compound; space group; experimental value; functional; E_f [eV atom⁻¹]
Mg6S4SeTe; Cm; -; r2SCAN; -1.50
Ag2GeS3; Cc; Ag2GeS3 (Cmc21): formation enthalpy -198 kJ/mol (298 K, EMF); PBEsol; -0.23
La-Au-Zn compound LaAu2Zn2; I4/mmm; -; HSE06; -0.59
Ba2TiPbO6; P4/mmm; -; r2SCAN; -2.63